Simulation summary

* Al(100) [Fm-3m] on top of Pd3P2S8(0001) [P-3m1]: r²SCAN+rVV10 (remark: this method failed a lab check: work of separation) work of interfacial separation 0.0351 J/m2
* Fm-3m AgBr(100) on P63/mmc WSe2(0001), fit 2: r²SCAN+rVV10 work of interfacial separation 0.392 J/m2, closest atomic contact across the interface 3.40 Å, dipole potential step across the interface 0.472 eV